Simulation summary

rhombohedral Ga2Al2BP5 (R3m) | PBE | lattice constant a 3.765 Å | unit-cell edge length c 46.55 Å | density 3.129 g/cc | average nearest-neighbor distance 2.258 Å | shortest center-to-vertex distance in the P coordination polyhedron 1.975 Å | largest P–ligand distance in the first coordination shell 2.376 Å
tetragonal Sn2Pb3Ge5 (I-4m2) | SCAN | ΔEf 0.15 eV/atom
WSn2 (P6222) | PBE | mean atomic volume 19.9 Å³ per atom
MnP-type CrP, (001) biaxial strain, ε∥ = +1.5%, ε⊥ = 0 | PBEsol | average DOS within approximately ±0.2 eV of the Fermi level 0.857 states/eV per atom | strain energy Es 7.672 meV/atom | avg. in-plane stress (+ = tension) 6.916 GPa
rhombohedral LiHNb2O6 (R3), at 1.5 GPa | TPSS | mh* (harmonic average over directions) 1.686 m_e
rhombohedral In2Ga2AsSb3 (R3m) | PBE | mean atomic volume 31.5 Å³ per atom
rhombohedral Pb4SSe2Te (R3m), +0.5% (0001) biaxial strain | GFN1-xTB (tight binding) | strain energy Es 0.313 meV/atom | avg. in-plane stress (+ = tension) 0.373 GPa
tetragonal ZnSnGe2O4 (I4mm) | PBEsol | calculated direct band gap 1.390 eV
tetragonal HfTaB2 (P4/mmm) | LDA | average DOS within approximately ±0.2 eV of the Fermi level 0.308 states/eV per atom | Fermi velocity averaged over the Fermi surface 7.828 10⁵ m/s
Ag2Ga3 (P-3m1) | PBE (remark: doubtful) | average DOS within approximately ±0.2 eV of the Fermi level 0.415 states/eV per atom
cubic VMn2Tl (Fm-3m), in the VMn2Al lattice | r2SCAN (remark: doubtful) | bulk modulus K 182 GPa
cubic SrCdHf2O6 (Fm-3m) | PBE (remark: doubtful: it includes the strain energy of another functional's geometry) | ΔEf -2.72 eV/atom
trigonal PbC5 (P3m1) | optB88-vdW | ΔEf 1.31 eV/atom
rhombohedral GeCr2SiTe6 (R3) | r2SCAN+rVV10 | magnetization M 0.60 μ_B/atom
hexagonal WMo7N8 (P-6m2) | MACE-MPA-0 (machine-learned potential) | second-order elastic constant C44 194.9 GPa
TiSiC2 (P3m1), +3% biaxial strain in the (0001) plane, other dimensions held | LDA | mh* (harmonic average over directions) 4.768 m_e
orthorhombic Co2PdSi6 (Immm) | LDA | ΔEf -0.51 eV/atom
InAlS3 (Cm) | PBE+D3(BJ) | shortest center-to-vertex distance in the In coordination polyhedron 2.463 Å | largest In–ligand distance in the first coordination shell 2.679 Å
SrPd2Ge2 (I4/mmm), at 8 GPa | PBEsol | average DOS within approximately ±0.2 eV of the Fermi level 0.570 states/eV per atom
FeCoZnSi (F-43m) | PET-OMat-S (machine-learned potential) | second-order elastic constant C11 119.6 GPa | second-order elastic constant C12 153.5 GPa | second-order elastic constant C44 67.80 GPa
rhombohedral KNbSe3 (R3m) | PBE (remark: doubtful: the cell is unstable against strain in DFT) | second-order elastic constant C11 67.98 GPa | second-order elastic constant C12 35.63 GPa | second-order elastic constant C13 24.29 GPa | second-order elastic constant C33 54.18 GPa | second-order elastic constant C44 -5.95 GPa
orthorhombic TiSiO4 (Cmmm), +3% (001) biaxial strain | LDA | lattice constant a 6.380 Å | b-axis length 6.429 Å | unit-cell edge length c 2.727 Å | density 4.155 g/cc | average nearest-neighbor distance 1.834 Å | shortest center-to-vertex distance in the Si coordination polyhedron 1.792 Å
rhombohedral AlPt (R-3m) | r2SCAN | mean atomic volume 14.8 Å³ per atom
monoclinic TiPt2NiSi4 (Pm) | PBE | mean atomic volume 14.8 Å³ per atom